DFT results

C₄H₁₀N₂ in P2₁/c was studied in HSE06, where its theoretical direct band gap equals 6.19 eV and its theoretical band gap with SOC equals 6.16 eV.
CaPdAl₆ in P4/mmm was studied in r2SCAN, where its B0 equals 81 GPa.
Within r2SCAN, Mg₈Pd₂In in C2/m is found to have a width of the hyperbolic region of 0.00 eV and an avg. Im ε_inter for λ from 800 to 2500 nm of 64.
Ba₂Al₇Sn in P-4m2 was studied in r2SCAN, where its reflectivity at 450 nm equals 65 %, its reflectivity at 550 nm equals 62 %, its reflectivity at 633 nm equals 60 % and its reflectivity at 650 nm equals 60 %.
Fr₂Hf(BO₃)₂ in R-3m was studied in r2SCAN shifted to the HSE06 gap, where its refractive index extrapolated to infinite wavelength equals 1.72, its ε∞ equals 2.94, its real refractive index (589 nm) equals 1.74, its optical anisotropy Δn in the long-wavelength limit equals 0.056, its Δn at 589 nm equals 0.060 and its Abbe coefficient equals 49.
K₃Zn₂PdF₉ in P-3m1 was studied in r2SCAN, where its θCW equals -79 K.
Within r2SCAN, Ti₄Ir₅Zn in P4/mmm is found to have a mean Bader atomic volume of titanium of 8.8 Å^3, a mean Bader atomic volume of iridium of 20.2 Å^3 and a mean Bader atomic volume of zinc of 10.2 Å^3.
Within r2SCAN, Ba4GdPd3O12 in C2/m is found to have a magnetic moment of 0.30 μB per atom.